Computed values

Task: estimate the hybrid DFT (HSE06) result for a H–P defect pair (H_i–P_Si) in quartz (SiO2) [P3221, #154] (charge -1, spin 1/2, about C1 symmetry, nucleus: O with 1 Si at 1.59 Å and 1 P at 1.72 Å, 1.72 Å from the atom with the most spin) (remark: this charge is never the stable one).
Answer: isotropic hyperfine parameter a for ¹⁷O -71.2 MHz, ¹⁷O anisotropic hfi parameter (A∥ − a)/2 -9.76 MHz, ¹⁷O quadrupole coupling constant -5.75 MHz, quadrupolar asymmetry parameter ηQ 0.37, net unpaired spin inside the atomic Voronoi polyhedron 0.070 electrons and spin-up minus spin-down s occupation in the atom's PAW sphere 0.008 electrons